r²SCAN run on ClScSe [#156], temperature: 600, doping: 21 finished: electron conductivity effective mass at n = 10²¹ cm⁻³ and 600 K = 1.60 m_e, complexity factor N_v*K* for n-type doping of 10²¹ carriers/cm³ at 600 K = 5.1, (S²σ)_max for electron doping along the highest-PF axis (CRTA, τ = 10 fs, T = 600 K) = 104.3 μW/(cm K²), hole conductivity effective mass at p = 10²¹ cm⁻³ and 600 K = 2.16 m_e, Fermi surface complexity factor at a hole concentration of 10²¹ cm⁻³ and 600 K = 1.3, maximum p-type power factor along the best axis at 600 K (τ = 10 fs) = 31.3 μW/(cm K²)